Simulation summary

Compound, Space group, System, Functional, Remark, Result
HfPtGa₆, R3̄m, "neutral Pt-site vacancy (V_Pt), 32 atoms per supercell", r2SCAN-L, -, average DOS within approximately ±0.4 eV of the Fermi level 0.345 states/eV per atom
Sc₂Ni₁₂P₇, P6̄, -, HSE06, -, average DOS within approximately ±0.4 eV of the Fermi level 0.363 states/eV per atom
Hf₂ZrCo, Cmc2₁, -, r2SCAN+rVV10, -, average DOS within approximately ±0.4 eV of the Fermi level 1.107 states/eV per atom; mixing energy relative to Zr₃Co and Hf₃Co in the Cmcm structure 5.111 meV atom⁻¹
Sr₂Au₃CuGa₄, C222, "Ge dopant on a Ga site (Ge_Ga) (site 1 of 3), substituted fraction x = 1/12", HSE06, -, average DOS within approximately ±0.4 eV of the Fermi level 0.359 states/eV per atom
Ta₃Bi₂S₆, P6₃/mcm, -, HSE12, -, average DOS within approximately ±0.4 eV of the Fermi level 0.280 states/eV per atom
Y2Nb2C3, P-1, -, r²SCAN, -, average DOS within approximately ±0.4 eV of the Fermi level 0.422 states/eV per atom
La₂Pd₆Zn, P3̄m1, "neutral interstitial B atom (Bᵢ), 27 atoms per supercell", HISS, -, average DOS within approximately ±0.4 eV of the Fermi level 0.248 states/eV per atom
Zr2InC, R-3m, -, r²SCAN, -, average DOS within approximately ±0.4 eV of the Fermi level 0.315 states/eV per atom
LuPd₄, I4/m, -, BEEF-vdW, -, average DOS within approximately ±0.4 eV of the Fermi level 0.439 states/eV per atom
BaCaMgZn, F4̄3m, -, HISS, -, average DOS within approximately ±0.4 eV of the Fermi level 0.729 states/eV per atom
BaScV₂O₈, P3̄m1, -, AM05, doubtful: the smearing may have much effect on the result, average DOS within approximately ±0.4 eV of the Fermi level 0.724 states/eV per atom
CaPt₇Bi₂P₂, I4/mmm, "neutral P-site vacancy (V_P), 24 atoms per supercell", r2SCAN+SOC, -, average DOS within approximately ±0.4 eV of the Fermi level 0.417 states/eV per atom